{"formula": "MnFeCo₂", "sg": "P4/mmm", "xc": "r²SCAN", "field gradient Vzz (Mn) [×10²¹ V/m²]": 0.26, "field gradient's asymmetry (Mn)": 0.00, "quadrupole coupling size (Mn) [MHz]": 2.04, "highest NQR line (Mn) [MHz]": 0.611, "field gradient Vzz (Fe) [×10²¹ V/m²]": -0.38, "field gradient's asymmetry (Fe)": 0.00}
{"formula": "YCu4Au", "sg": "F-43m", "xc": "r²SCAN", "states at Fermi level with spin-orbit coupling [per eV per atom]": 0.49}
{"formula": "C₂₀H₂₀N₂O₆", "sg": "P1̄", "xc": "r2SCAN with spin–orbit coupling", "r2SCAN gap with the coupling [eV]": 2.17}
{"formula": "AgPdTeO₆", "sg": "P3̄1c", "xc": "r²SCAN", "field gradient Vzz (Ag) [×10²¹ V/m²]": -0.94, "field gradient's asymmetry (Ag)": 0.00, "field gradient Vzz (Te) [×10²¹ V/m²]": 6.47, "field gradient's asymmetry (Te)": 0.00, "field gradient Vzz (O) [×10²¹ V/m²]": -14.8, "field gradient's asymmetry (O)": 0.19}
{"formula": "TlCaI₃", "sg": "Cmcm", "xc": "r2SCAN+rVV10", "mean electron mass [electron masses]": 0.56}
{"formula": "Pd₃Zn₂Al", "sg": "Cmmm", "xc": "r²SCAN", "electrons per atom (filled shells, Pd 4d)": 9.5, "band centre from the Fermi level (filled shells, Pd 4d) [eV]": -3.63, "electrons per atom (filled shells, Zn 3d)": 10, "band centre from the Fermi level (filled shells, Zn 3d) [eV]": -7.60, "electrons per atom (filled shells, Al 3p)": 2.4, "band centre from the Fermi level (filled shells, Al 3p) [eV]": -4.10}
{"formula": "NdPaN₂Se", "sg": "I4mm", "xc": "r²SCAN", "hole mass (in the ab plane) [m_e]": 0.54}
{"formula": "SrZn₂Si₂", "sg": "I4/mmm", "xc": "r²SCAN", "interband ε2 (0.5 eV)": 8.8, "interband ε2 (0.75 eV)": 6.0, "interband ε2 (1 eV)": 6.8, "interband ε2 (1.25 eV)": 8.8, "interband ε2 (1.5 eV)": 13, "interband ε2 (2 eV)": 23}
{"formula": "Ba₆AgN₂", "sg": "C2/m", "xc": "r2SCAN+rVV10", "hydrostatic bulk modulus [GPa]": 8.8}
{"formula": "CsSrCuF₆", "sg": "Imma", "xc": "r²SCAN", "energy above hull [meV/atom]": 9, "cohesive energy [eV/atom]": 4.17, "density [g/cm³]": 4.29}
{"formula": "KGePo₃", "sg": "P1̄", "xc": "r2SCAN+rVV10", "energy above hull [meV/atom]": 57, "cohesive energy [eV/atom]": 2.79, "density [g/cm³]": 6.53, "formation energy with spin-orbit coupling [eV/atom]": -0.278}
{"formula": "ordered BaZn₂Sn₀.₅Ge₁.₅", "sg": "P4̄m2", "xc": "r²SCAN", "interband ε2 (3 eV)": 20, "interband ε2 (5 eV)": 6.6}
{"formula": "KPuO₂(CO₃)", "sg": "P6₃/mmc", "xc": "r²SCAN", "hole mass (in the ab plane) [m_e]": 28}
{"formula": "AgCuAs₂O₆", "sg": "C2/c", "xc": "r²SCAN", "hole mass (at 4° from a) [m_e]": 7.6, "hole mass (along b) [m_e]": 12, "hole mass (at 4° from the normal to the ab plane) [m_e]": 20}
{"formula": "GdInI", "sg": "P-3m1", "xc": "r2SCAN+rVV10", "net moment [μB per atom]": 0.00}
{"formula": "KHgIBr2", "sg": "P21/m", "xc": "r2SCAN+rVV10 shifted to the HSE06 gap", "refractive index at 589 nm (along b)": 1.98, "refractive index at 589 nm (nearly perpendicular to the ab plane)": 2.00, "refractive index at 589 nm (at 5° from a)": 2.28}